We ran DFT-r2SCAN on Al in place of Si at the interface of CoSi2(001) on Si(001), sevenfold (1.69×10¹⁴ per cm²) (remark: another sort of site lies lower; an idealized interface; this method failed its lab check) and found that its shift of the electron barrier (doped less clean) is 0.02 eV.

We ran DFT-HSE06 on W substituting for Ti at the Ti₅Si₃(0001)/Si(111) interface (at a coverage of 1.95 × 10¹⁴ atoms cm⁻²) (remark: an idealized interface; the same calculation in r2SCAN failed its lab check) and found that its shift of the electron barrier (doped less clean) is -0.06 eV.

When Si(111)/CoSi₂(111) heterointerface of type B with Sn atoms occupying Si sites (at a coverage of 0.65 × 10¹⁴ atoms cm⁻²) is calculated with DFT-r2SCAN (remark: an idealized interface; this method failed its lab check), the shift of the electron barrier (doped less clean) is -0.03 eV.

We ran DFT-r2SCAN on W in place of Ni at the interface of NiSi(100) on Si(111) (1.3×10¹⁴ per cm²) (remark: an idealized interface; this method failed its lab check) and found that its shift of the electron barrier (doped less clean) is -0.01 eV.

We ran DFT-HSE06 on B-for-Ge substitution at the Al/Ge interface, Al(001) on Ge(001) (at a coverage of 1.55 × 10¹⁴ atoms cm⁻²) (remark: an idealized interface; the same calculation in r2SCAN failed its lab check) and found that its shift of the electron barrier (doped less clean) is 0.25 eV.

When NiSi(100)/Si(111), F interstitial at the interface (at a coverage of 0.65 × 10¹⁴ atoms cm⁻²) is calculated with DFT-r2SCAN (remark: another sort of site lies lower; an idealized interface; this method failed its lab check), the shift of the electron barrier (doped less clean) is 0.04 eV.

We ran DFT-r2SCAN on Sn in place of Si at the interface of ScSi(010) on Si(001) (1.69×10¹⁴ per cm²) (remark: the Fermi level reaches a band edge; an idealized interface; this method failed its lab check) and found that its shift of the electron barrier (doped less clean) is 0.00 eV.

When Ge in place of Si at the interface of Er3Si5(0001) on Si(111) (1.3×10¹⁴ per cm²) is calculated with DFT-HSE06 (remark: a coarse k-mesh; an idealized interface; the same calculation in r2SCAN failed its lab check), the shift of the electron barrier (doped less clean) is -0.01 eV.

We ran DFT-r2SCAN on As_Si substitutional impurity at the TiSi(001)∥Si(111) interface (at a coverage of 0.49 × 10¹⁴ atoms cm⁻²) (remark: an idealized interface; this method failed its lab check) and found that its shift of the electron barrier (doped less clean) is -0.03 eV.

When C in place of Si at the interface of ScSi(010) on Si(001) (1.69×10¹⁴ per cm²) is calculated with DFT-r2SCAN (remark: another sort of site lies lower; the Fermi level reaches a band edge; a lone dopant may differ; an idealized interface; this method failed its lab check), the shift of the electron barrier (doped less clean) is 0.24 eV.

When La substituting for Ti at the TiSi(010)/Si(110) interface (at a coverage of 1.59 × 10¹⁴ atoms cm⁻²) is calculated with DFT-r2SCAN (remark: a lone dopant may differ; an idealized interface; this method failed its lab check), the shift of the electron barrier (doped less clean) is -0.15 eV.

We ran DFT-HSE06 on Y in place of Ti at the interface of Ti(0001) on 4H-SiC(0001) (3.05×10¹⁴ per cm²) (remark: an idealized interface; the same calculation in r2SCAN failed its lab check on Si and Ge) and found that its shift of the electron barrier (doped less clean) is 0.04 eV.